First-principles data

Formula & Space group & Case & expt. & Method & Remark & Result \\
\hline
Ti$_{2}$As & - & (001) film, ~14 Å thick & - & LDA & - & density of states within about 0.2 eV of the Fermi level 1.055 states/eV per atom \\
Sn$_{2}$SiTe$_{3}$S & Cm, No. 8 & - & - & HSE06 & - & formation energy -0.22 eV/atom \\
MgBaS$_{2}$(001) & Pmmn, No. 59 & 9.4 Å thick film & - & WC & - & electron affinity 2.25 eV \\
TaW3SSe7 & P3m1 & neutral Ta-on-W antisite (site 1 of 3), 36-atom cell & - & vdW-DF3-opt1 & - & density of states within about 0.4 eV of the Fermi level 0.306 states/eV per atom \\
AgNaF$_{2}$ & R$\bar{3}$m, No. 166 & - & - & r2SCAN & - & lattice constant a 3.241 Å; lattice constant c 19.73 Å \\
TaFeB & P-62m & (10-10) surface, 5.1 Å film & - & PBEsol & - & mean distance to the nearest neighbour 2.190 Å; distance between the film's outermost nuclei 4.031 Å; shortest distance between two atoms 2.104 Å \\
A15 triniobium aluminide & Pm$\bar{3}$n, No. 223 & - & - & PBEsol & - & volume 17.0 Å³/atom \\
ZrSc$_{2}$O(10$\bar{1}$0) & P6$_{3}$/mmc, No. 194 & 5.4 Å thick film & - & LDA & doubtful: the average over energy may be far from the value at the Fermi level itself, and can even change the other way & density of states within about 0.2 eV of the Fermi level 1.079 states/eV per atom \\
MnTiHfBa$_{3}$O$_{9}$ & P3m1, No. 156 & - & - & PET-OMat-S (machine-learned potential) & - & elastic Debye temperature 528.1 K \\
PtRh & P4/nmm, No. 129 & neutral antisite Rh on the Pt sublattice (Rh$_\text{Pt}$), 32-site supercell, μ_Rh at the Rh-rich limit & - & PET-OMat-S (machine-learned potential) & - & formation energy -0.03 eV \\
Pt4Au5 & I4/mmm & (110) surface, 18.1 Å film & - & PBEsol & - & density of states within about 0.2 eV of the Fermi level 0.806 states/eV per atom \\
CdTlSbBr$_{6}$(11$\bar{2}$0) & P312, No. 149 & 3.6 Å thick film & - & HSE06 & - & calculated smallest direct gap 2.855 eV \\
Mo2SeTe3 & - & neutral Te vacancy (site 1 of 3) in a sheet, 36-atom cell, from the pure elements & - & PET-OMAD-S (machine-learned potential) & - & formation energy 2.21 eV \\
Cu2InSn & Pmmn & - & - & PBEsol & - & lowest optical phonon at the zone centre (negative if imaginary) 43.47 cm⁻¹ \\
TlAg$_{2}$AsS$_{4}$ & I222, No. 23 & - & - & WC & - & hole mass (harmonic mean over directions) 0.441 m_e \\
lutetium scandate(100) & Pnma, No. 62 & 5.6 Å thick film & - & r2SCAN & - & surface energy 1.53 J/m2 \\
chalcopyrite silver thiogallate & I$\bar{4}$2d, No. 122 & substitutional P on the Ag site (P$_\text{Ag}$), on 1 of 10 sublattice sites & - & r²SCAN+rVV10+SOC & - & substitution energy 2.67 eV \\
ZnCd$_{2}$SeTe$_{2}$(010) & Cmc2$_{1}$, No. 36 & 11.4 Å thick film & - & PET-MAD-S 1.6+D3(BJ) (machine-learned potential) & - & surface energy 0.40 J/m2 \\
ordered In₀.₅Ga₀.₂₅Al₀.₂₅P & Pm, #6 & substitutional arsenic impurity at the phosphorus site (site 3 of 8), 1-in-16 replacement & undoped In0.5Ga0.25Al0.25P (alloy, F-43m): band gap 2.25 eV (disordered alloy, at direct-indirect crossover composition) & rVV10 & - & calculated widest gap near the Fermi level 1.025 eV; calculated gap between filled and empty levels 1.025 eV \\
Cu$_{4}$Co$_{10}$VTa & Cmmm, No. 65 & - & - & PBEsol & doubtful & density of states within about 0.4 eV of the Fermi level 1.263 states/eV per atom; spin polarisation near the Fermi level -44.35 %; largest spin moment on one atom 1.120 μB; energy of mixing from VCo5Cu2 and TaCo5Cu2 in the I4/mmm structure 6.206 meV/atom \\
Ca$_{2}$Sr$_{5}$ & C2/m, No. 12 & - & - & PET-OMAD-S (machine-learned potential) & - & shear modulus (Hill average) 6.93 GPa; Young's modulus (Hill average) 17.67 GPa; Poisson's ratio (Hill average) 0.276; longitudinal speed of sound in a polycrystal 2.967 km/s; transverse speed of sound in a polycrystal 1.650 km/s; elastic Debye temperature 150.2 K \\
Rh$_{7}$Y & Fm$\bar{3}$m, No. 225 & neutral Y vacancy (V$_\text{Y}$), supercell of 32 atoms & - & PBEsol & - & density of states within about 0.4 eV of the Fermi level 1.138 states/eV per atom \\
ZnCaPH(11$\bar{2}$0) & P6$_{3}$mc, No. 186 & 7.9 Å thick film & - & HSE06 & - & ionization potential 4.62 eV \\
Zn$_{5}$MgS$_{5}$Te & P3m1, No. 156 & - & - & DD-RSH-CAM & - & calculated widest gap near the Fermi level 1.748 eV; calculated gap between filled and empty levels 1.748 eV \\